r²SCAN gives a bismuth substitutional on antimony (BiSb) in ordered ScAs0.5Sb0.5 (P6_3/mmc) (1 out of 8) a lattice constant a of 4.001 Å, a lattice constant c of 13.33 Å, a mean distance from the doped site to its 6 nearest neighbours of 2.976 Å and a change in volume per atom of 0.364 %.
PBEsol predicts that Se substituting for Te in Be2CuGaTe4 (I-42m) (1 in 16) has a substitution energy of -0.48 eV.
PBEsol predicts that ordered PbS0.2Te0.8 (C2/m) has a bulk modulus of 47 GPa.
rev-vdW-DF2 predicts that Hf2ZrNbS8 (hafnium zirconium niobium sulfide) (Pm) (remark: doubtful: it includes the strain energy of another functional's geometry) has an energy of formation of -1.58 eV/atom.
PBEsol gives the (11-20) surface of SrCa2Mg2Ga2 intermetallic (R-3m) (film thickness 12.1 Å) a work function of 3.40 eV.
HISS predicts that the (010) surface of ordered Sr0.2Ca0.8O (C2/m) (film thickness 3.4 Å) has an ionization energy of 5.00 eV.
r²SCAN gives a zinc substitutional on copper (ZnCu) in Pt2AuCu intermetallic (P6_3/mmc) (12.5% Zn-doped) a density of states within about 0.4 eV of the Fermi level of 0.543 states/eV per atom.
rVV10 predicts that TiSn3S6Te2 (P3m1) (remark: doubtful) has a density of states within about 0.4 eV of the Fermi level of 0.332 states/eV per atom.
PBEsol gives the (100) surface of LaNiCuSi2 (lanthanum nickel copper silicide) (I-4m2) (film thickness 8.2 Å) a work function of 3.93 eV.
HSE06 gives the (110) surface of Y5CuIn4 intermetallic (P4/mmm) (film thickness 7.4 Å) (remark: doubtful: it includes the strain energy of another functional's geometry) a surface energy of 0.97 J/m2.
r2SCAN-L gives a hafnium substitutional on lanthanum (HfLa) in LaY3O6 (lanthanum yttrium oxide) (R3) (1 out of 4) (remark: doubtful: it includes the strain energy of another functional's geometry) a substitution energy of 1.93 eV.
mBEEF gives the (100) surface of SrMgPdSi2 (strontium magnesium palladium silicide) (I-4m2) (film thickness 6.3 Å) (remark: doubtful: it includes the strain energy of another functional's geometry) a surface energy of 1.10 J/m2.